Calculated properties

PBEsol+U gives emplectite CuBiS₂ (+3.6% (001) biaxial strain, out-of-plane dimension fixed) a mh* (harmonic average over directions) of 5.091 mₑ.
Experiment gives PbS (Fm-3m) a hole mass of 0.1 m_e (approximate). AM05 predicts that galena (PbS) has a mh* (harmonic average over directions) of 0.126 mₑ.
rev-vdW-DF2 predicts that CdGeSb2Se5 (P3m1) (+1% biaxial strain in the (0001) plane, other dimensions held) (remark: doubtful: the gap is so narrow that the bands may be inverted) has a mh* (harmonic average over directions) of 0.430 mₑ.
PBE+D3 predicts that Cd1 I2 Mg3 N2 (Cmm2) (remark: doubtful) has a mh* (harmonic average over directions) of 2.143 mₑ.